Relaxed structures from a DFT study of an Al vacancy near the interface of SiO2 on the polar faces of Al0.25Ga0.75N

They can include metastable forms and reference structures, such as a clean host or a free molecule. Learned potentials proposed many of the starting structures, and made any amorphous part.

A periodic cell (Al39Ga118H12N150O146Si66, charge +3), relaxed in HSE06:
531
Lattice="11.0371 11.4701 0 -11.9201 11.4701 0 0.8757 -0.6175 24.9292" pbc="T T T"
N 2.297 8.808 0.403
N -9.171 8.859 0.432
O 2.785 5.494 0.462
N -3.014 7.219 0.514
N 4.606 11.107 0.549
N -3.346 18.722 0.514
N 5.597 8.299 0.631
N -6.871 11.087 0.587
N -2.109 4.173 0.655
N 0.019 6.503 0.651
N -6.064 7.944 0.682
N -2.513 15.657 0.69
N 5.792 16.376 0.719
N 2.85 17.195 0.711
N -0.264 17.932 0.709
N 0.937 3.379 0.841
N -0.75 9.597 0.838
N -3.728 10.38 0.836
N 1.427 11.881 0.841
N -4.758 13.525 0.836
N 0.602 14.862 0.83
N -1.125 21.096 0.842
N -1.105 1.156 0.911
N 7.856 10.412 0.855
N -10.013 11.93 0.856
N -1.574 12.638 0.915
N 6.777 13.398 0.853
N -7.82 14.195 0.926
N 3.686 14.185 0.927
Ga 1.8 7.073 1.177
Ga -7.39 9.305 1.22
Ga 4.146 9.335 1.2
N -6.602 16.837 1.187
Ga -0.384 4.723 1.317
Ga -3.476 5.418 1.254
Ga -1.264 7.782 1.313
Ga -4.3 8.557 1.324
Ga 7.269 8.628 1.338
Al -10.388 10.099 1.28
Al 1.047 10.075 1.262
Ga -5.157 11.614 1.337
Ga 6.343 11.574 1.314
Ga -8.172 12.317 1.349
Ga 3.302 12.338 1.276
Ga -0.694 16.183 1.346
Ga 1.504 18.522 1.263
Ga -1.531 19.262 1.258
Ga -2.478 2.399 1.395
Al -2.016 10.892 1.437
Al 0.15 13.127 1.444
Ga -2.92 13.893 1.422
Ga 2.357 15.454 1.423
Ga -3.556 17.061 1.383
Al 4.574 17.648 1.37
Al 0.567 1.645 1.468
Ga 2.653 3.855 1.455
Al 9.521 10.902 1.465
Ga -6.104 14.724 1.522
Ga 5.46 14.653 1.486
N 4.808 6.169 2.022
N -3.445 5.472 3.232
N 1.962 7.012 3.162
N -1.219 7.753 3.242
N 4.107 9.239 3.207
N -7.364 9.252 3.213
N -10.355 10.014 3.194
N 1.1 9.988 3.173
N -3.843 16.948 3.245
N 1.543 18.506 3.247
N -1.618 19.218 3.221
N 0.636 1.664 3.321
N 2.807 4.023 3.338
N -0.315 4.718 3.257
N 5.097 6.172 3.325
N -4.324 8.514 3.256
N 7.194 8.514 3.281
N -2.04 10.818 3.3
N 9.47 10.821 3.327
N -5.147 11.594 3.277
N 6.336 11.573 3.279
N 3.284 12.341 3.257
N -8.182 12.359 3.294
N 0.186 13.126 3.303
N -2.946 13.898 3.345
N 8.538 13.894 3.335
N 2.372 15.483 3.35
N -0.73 16.178 3.277
N 4.569 17.706 3.267
N -6.001 14.702 3.396
N 5.47 14.693 3.395
Ga -1.152 1.152 3.946
Ga -2.098 4.227 3.924
Al 3.164 5.764 3.93
Ga 0.142 6.5 3.877
Ga -2.986 7.24 3.913
Al -6.057 8.002 3.87
Al 5.454 8.101 3.879
Al -9.083 8.779 3.888
Al 2.385 8.772 3.852
Ga -0.695 9.535 3.874
Ga -3.821 10.298 3.92
Ga 7.677 10.326 3.929
Ga -6.897 11.035 3.927
Ga 4.575 11.053 3.906
Ga -9.964 11.819 3.895
Ga 1.518 11.81 3.863
Ga -1.584 12.605 3.933
Ga 3.687 14.137 3.939
Ga 0.612 14.91 3.949
Al 5.876 16.459 3.92
Al 2.829 17.234 3.908
Ga -0.25 17.973 3.89
Ga -3.371 18.764 3.94
Ga -1.11 21.006 3.883
Ga 0.997 3.453 3.957
Ga -4.697 13.345 3.977
Ga 6.768 13.36 3.958
Ga -7.799 14.144 3.975
Ga -2.468 15.671 3.957
Al -5.491 16.393 3.985
N 3.24 5.775 5.792
N 0.195 6.467 5.832
N -2.954 7.262 5.849
N -6.058 8.041 5.772
N 5.428 8.033 5.763
N 2.407 8.741 5.776
N -0.699 9.531 5.806
N -9.972 11.832 5.825
N 1.503 11.819 5.803
N -5.569 16.455 5.83
N 5.89 16.457 5.808
N 2.8 17.239 5.803
N -0.244 17.935 5.848
N 1.971 20.227 5.806
N -1.13 21.001 5.817
N 1.001 3.465 5.871
N -2.03 4.232 5.861
N -3.853 10.33 5.865
N 7.634 10.329 5.875
N -6.872 11.027 5.877
N 4.604 11.019 5.866
N -1.595 12.599 5.855
N 9.887 12.604 5.868
N -4.724 13.329 5.896
N 6.757 13.323 5.889
N -7.796 14.145 5.887
N 3.679 14.13 5.871
N 0.562 14.924 5.87
N -2.465 15.699 5.876
N -3.378 18.733 5.864
Al 1.927 7.005 6.429
Al 4.143 9.269 6.44
Al 1.502 18.465 6.426
Ga 0.623 1.637 6.487
Ga 2.78 3.973 6.472
Al -0.296 4.714 6.461
Ga -3.398 5.476 6.522
Ga 5.023 6.266 6.513
Ga -1.173 7.763 6.463
Ga -4.303 8.523 6.503
Ga 7.189 8.531 6.511
Al -7.327 9.267 6.454
Ga 1.064 10.046 6.451
Ga -2.042 10.796 6.454
Ga 9.444 10.8 6.46
Al -5.149 11.571 6.493
Al 6.328 11.575 6.484
Ga -8.214 12.323 6.492
Ga 3.263 12.324 6.474
Ga 0.187 13.101 6.474
Ga -2.927 13.876 6.471
Ga 8.542 13.884 6.462
Ga -6.013 14.665 6.517
Ga 5.46 14.67 6.486
Ga 2.352 15.441 6.457
Al -0.714 16.18 6.466
Ga -3.812 16.954 6.549
Ga 4.577 17.729 6.504
Ga -1.591 19.234 6.481
Ga 0.629 21.52 6.469
N -0.289 4.68 8.335
N 1.938 6.971 8.314
N 4.185 9.238 8.347
N -0.726 16.148 8.338
N 1.498 18.44 8.318
N 0.66 1.591 8.418
N 2.817 3.933 8.389
N -1.19 7.781 8.4
N -7.289 9.244 8.358
N -10.401 10.109 8.421
N 1.077 10.101 8.407
N -2.03 10.777 8.379
N 9.45 10.777 8.385
N -5.152 11.592 8.378
N 6.325 11.587 8.373
N -8.238 12.369 8.431
N 3.238 12.364 8.421
N 0.217 13.055 8.408
N -2.935 13.864 8.376
N 8.543 13.866 8.373
N -6.046 14.709 8.448
N 5.431 14.707 8.433
N 2.378 15.399 8.384
N -1.629 19.252 8.414
N -3.435 5.453 8.464
N -6.409 6.255 8.488
N 5.068 6.255 8.484
N -4.336 8.493 8.456
N 7.143 8.491 8.459
N -3.872 16.924 8.478
Ga 0.125 6.474 8.948
Ga 2.39 8.771 8.918
Al -7.798 14.157 8.95
Al 3.684 14.155 8.94
Ga 1.95 20.239 8.913
Ga 1.034 3.402 9.047
Ga -2.058 4.176 9.026
Ga 3.281 5.699 9.038
Ga -3.81 10.292 9.003
Ga 7.667 10.297 9.006
Ga -6.91 11.05 9.033
Ga 4.567 11.051 9.022
Al 1.525 11.846 9.046
Ga -1.599 12.579 8.978
Ga 9.874 12.582 8.978
Ga -4.701 13.386 9.035
Ga 6.771 13.389 9.023
Ga 0.604 14.868 9.039
Ga -2.488 15.642 9.029
Ga 2.846 17.164 9.034
Ga -0.308 17.942 8.951
Ga -2.956 7.248 9.103
Ga -0.69 9.548 9.08
Al -9.953 11.851 9.061
Al -5.59 16.433 9.146
Al 5.886 16.43 9.138
Ga -3.392 18.723 9.118
Ga -1.13 21.022 9.091
Al -6.048 8.015 9.151
Al 5.429 8.022 9.15
N 2.368 8.694 10.845
N -7.828 14.204 10.776
N 3.655 14.201 10.773
N 1.927 20.162 10.835
N -2.039 4.111 10.932
N 0.165 6.493 10.866
N -3.773 10.298 10.911
N 7.704 10.296 10.915
N -1.611 12.592 10.873
N 9.866 12.591 10.873
N -2.477 15.579 10.929
N -0.273 17.961 10.87
N 0.996 3.316 10.985
N 3.209 5.733 11.008
N -2.932 7.246 11.036
N -6.941 11.026 11.01
N 4.535 11.027 11.005
N -9.915 11.865 11.006
N 1.561 11.862 10.991
N -4.658 13.391 10.975
N 6.819 13.388 10.966
N 0.56 14.784 10.976
N 2.774 17.199 11.013
N -3.375 18.715 11.049
N -6.126 8.078 11.137
N 5.348 8.085 11.13
N -0.64 9.585 11.072
N -5.6 16.408 11.096
N 5.883 16.405 11.093
N -1.082 21.055 11.081
Al 1.882 6.963 11.189
Al 1.448 18.43 11.181
Ga -0.278 4.679 11.535
Ga -2.035 10.837 11.547
Ga -5.119 11.583 11.514
Ga 6.358 11.586 11.515
Ga -8.103 12.479 11.52
Ga 3.37 12.478 11.496
Al 8.586 13.841 11.547
Ga -0.712 16.145 11.528
Al 0.553 1.54 11.561
Ga 2.753 3.899 11.645
Al -7.528 9.331 11.645
Ga -10.288 10.051 11.575
Ga 1.187 10.058 11.579
Ga 9.44 10.837 11.554
Al 0.119 13.014 11.551
Al -2.886 13.844 11.555
Ga -6.095 14.555 11.574
Ga 5.387 14.557 11.579
Ga 2.317 15.367 11.648
Ga -3.312 5.414 11.668
Ga -1.142 7.744 11.743
Ga -4.25 8.543 11.669
Ga 7.225 8.546 11.678
Al 3.948 9.341 11.653
Ga -3.751 16.879 11.668
Ga -1.577 19.214 11.747
Ga 4.979 6.225 11.796
Ga 4.544 17.684 11.81
O -6.866 13.422 13.013
O 4.645 13.465 13.029
O -8.793 9.688 13.09
O 2.67 9.722 13.109
O 0.225 0.934 13.166
H 2.814 3.792 13.166
O -0.189 12.415 13.162
O -2.587 13.604 13.241
O 8.867 13.594 13.235
H 2.364 15.259 13.17
O -0.107 5.155 13.268
H -0.935 7.854 13.262
O -4.968 11.398 13.28
O 6.478 11.382 13.28
O -0.546 16.605 13.266
H -1.373 19.319 13.267
O -2.791 5.281 13.387
O -3.925 8.915 13.428
O 7.524 8.907 13.443
O -3.234 16.688 13.38
O 4.973 6.064 13.618
O 4.564 17.483 13.633
O -2.376 11.039 13.696
O 9.071 11.032 13.703
Si 9.847 12.54 13.943
Si -1.602 12.55 13.942
Si -3.957 10.405 14.011
Si 7.487 10.398 14.026
Si -1.407 5.233 14.203
Si -1.848 16.682 14.196
O 3.236 7.675 14.644
Si -6.736 13.705 14.627
Si 4.757 13.725 14.648
Si -8.472 9.231 14.667
Si 2.981 9.258 14.691
O 2.885 19.134 14.65
O -5.566 14.849 14.755
O 5.93 14.859 14.827
O -7.107 10.04 14.893
O 4.371 10.014 14.929
Si 4.119 6.342 14.953
Si 3.734 17.786 14.983
O -8.211 14.142 15.123
O 3.273 14.152 15.128
O -1.341 3.972 15.207
O 2.992 5.194 15.199
O -1.384 6.518 15.225
O -1.759 15.453 15.236
O 2.577 16.67 15.25
O -1.863 17.995 15.178
O -0.865 1.433 15.479
O -4.537 10.459 15.528
O 6.911 10.46 15.546
O -6.315 12.457 15.547
O -1.276 12.909 15.479
O 1.135 3.209 15.629
O 5.149 12.456 15.551
O 0.713 14.697 15.724
Si 2.665 3.717 15.77
O -9.647 9.463 15.753
O 1.855 9.529 15.825
Si -6.086 10.887 15.811
Si 2.255 15.192 15.828
Si 5.365 10.892 15.851
O -4.206 17.009 15.887
Si -0.421 2.927 15.988
O -3.708 5.529 15.96
Si -0.853 14.399 16.021
Si -4.83 15.497 16.055
Si 6.687 15.489 16.123
O 5.014 6.542 16.331
Si -2.527 6.617 16.344
Si -3.019 18.087 16.283
O -6.4 6.51 16.361
O 8.559 8.201 16.524
O -2.86 8.209 16.57
O -1.067 21.027 16.599
O -0.587 9.621 16.69
O -3.813 14.437 16.729
O 7.707 14.42 16.775
O -6.025 15.692 17.135
Si 0.462 20.741 17.081
Si 0.95 9.376 17.174
O 5.514 15.687 17.225
O 2.928 3.764 17.343
Si 9.415 9.325 17.33
O -6.521 10.501 17.306
Si -2.034 9.343 17.387
O 4.9 10.544 17.352
O 2.581 15.218 17.388
O -0.835 3.035 17.563
Si 5.56 5.718 17.649
O 8.585 10.69 17.627
O -1.33 14.474 17.582
O -2.916 10.679 17.672
Si 5.166 17.187 17.714
O -2.499 17.588 17.739
O -2.004 6.159 17.814
O 0.561 19.28 17.822
O 1.072 7.923 17.941
Si -2.376 2.915 18.092
Si -2.887 14.382 18.065
O -10.095 10.387 18.166
O 1.414 10.517 18.25
O 6.88 6.219 18.5
O -4.544 6.218 18.576
Si 3.094 4.57 18.701
O 4.359 5.58 18.715
Si 2.693 16.041 18.747
Si -6.567 10.947 18.845
O 3.945 17.074 18.759
O -2.101 20.3 18.825
O -1.624 8.872 18.892
Si 4.936 11.002 18.897
O -3.096 13.013 18.878
O 8.503 13.003 18.889
Si -3.529 17.187 18.915
O 1.801 5.505 18.97
Si -3.029 5.715 18.984
Si -3.493 11.462 18.986
Si 8.026 11.473 18.953
O -7.478 12.295 18.985
O 1.373 16.951 18.954
O -2.857 4.107 19.102
O 4.022 12.327 19.108
O -3.385 15.572 19.073
O -5.066 11.352 19.234
O 6.45 11.432 19.162
Si 0.887 18.467 19.207
Si 1.415 7.041 19.274
Si -10.301 11.006 19.649
O 1.971 1.114 19.693
O 3.347 3.361 19.741
O -7.08 9.666 19.711
O 4.473 9.714 19.798
Si 1.245 11.051 19.78
O 2.917 14.863 19.817
Si -8.474 13.228 19.871
O 2.071 19.277 19.941
O 2.669 7.75 20.001
O 1.664 12.59 20.023
O 11.148 10.777 20.13
Si 3.138 13.292 20.079
Si -1.537 9.825 20.205
Si 9.903 9.766 20.15
O -0.287 10.829 20.22
O -0.385 18.283 20.224
O 0.162 6.886 20.336
O 8.617 10.712 20.26
O -2.832 10.767 20.301
O -3.048 17.866 20.302
O -2.508 6.386 20.385
Si -8.266 9.074 20.647
Si 3.301 9.059 20.701
O -9.349 10.278 20.739
O 2.14 10.177 20.807
Si -1.758 18.537 21.018
Si -1.245 7.122 21.06
O -1.443 8.692 21.349
O -1.914 20.12 21.295
O -7.891 13.125 21.372
O 3.922 13.35 21.489
O -6.397 10.931 22.066
O 5.365 11.205 22.078
O -7.901 8.57 22.162
O 3.655 8.598 22.243
Si -6.838 12.431 22.318
O -5.423 13.221 22.478
Si 4.821 12.614 22.58
O -1.803 17.92 22.565
O -1.232 6.526 22.698
O 6.133 8.576 22.961
Ga -4.784 14.771 22.963
O 1.68 7.189 23.163
O -5.313 8.617 23.154
O 4.91 15.672 23.224
O -2.681 4.111 23.341
O 0.068 4.215 23.28
O -0.492 15.798 23.301
O 2.3 16.205 23.342
O 1.054 18.842 23.302
O -1.252 1.91 23.357
O -4.048 6.272 23.392
O -1.716 13.395 23.389
O 6 13.414 23.363
O 1.596 0.93 23.512
Si 2.702 8.368 23.532
Ga -5.532 10.333 23.523
Ga 6.041 10.3 23.468
O 1.108 12.329 23.483
O -3.238 15.434 23.479
O -4.396 17.734 23.485
O 4.243 18.081 23.541
Si 2.254 19.87 23.518
O -2.753 8.371 23.566
O 8.773 8.387 23.594
O -9.367 9.928 23.642
O -1.206 10.388 23.596
O 10.375 10.379 23.576
O -3.806 10.946 23.591
O 7.759 10.903 23.589
Ga 0.58 5.88 23.654
Si -2.531 6.801 23.726
O 1.982 9.831 23.663
O 3.685 12.1 23.71
O -7.735 12.235 23.717
Ga 6.58 15.182 23.696
O -6.331 15.312 23.701
Ga 0.746 17.079 23.673
Si -2.881 18.296 23.699
Si -1.278 3.441 23.775
O 4.998 6.386 23.841
Si -5.326 7.224 23.837
Si -1.708 14.926 23.813
Si 3.761 16.551 23.838
Ga -0.152 0.605 23.858
Si 6.341 7.345 23.905
Ga -0.626 12.065 23.864
Si -2.67 9.906 23.996
Si 8.913 9.918 24.019
Si 2.28 11.396 24.012
Si -9.145 11.473 24.028
Si 5.117 5.019 24.637
H 1.845 2.704 24.749
H -3.849 12.808 24.747
H 1.517 14.233 24.736
H 0.049 9.078 24.751
H 7.605 12.746 24.759
H -6.954 13.574 24.839
H 4.662 13.609 24.844
H -0.321 20.568 24.752
